crystal; system; method; result
gaseous Nb(NtBu)F⁺; doublet, cation of: (tert-butylimido)fluoroniobium; ωB97X-D3(BJ); "d(Nb–N) 1.694 Å; d(Nb–F) 1.840 Å; ∠F–Nb–N 105 deg"
gaseous Nb(NtBu)Br⁻; quartet, anion of: bromo(tert-butylimido)niobium; ωB97X-D3(BJ); "d(Nb–N) 1.798 Å; d(Nb–Br) 2.621 Å; ∠Br–Nb–N 155 deg"
first intermediate in the aqueous cleavage of the Nb-N bond of NbO(OH)2-NHNbO(OH)2 (a cluster model of the oxidised surface of a nitride of Nb) by HF2⁻; "3 further explicit waters, etchant at 1 mol/L, a path on which the metal first binds the new group; at this point: with the bond whole and a new group other than water on the metal"; B3LYP-D4/C-PCM; "r(Nb–N_leaving) 2.189 Å; length of the new Nb-F bond 2.007 Å; bond angle between the newly attached and departing groups 78 deg"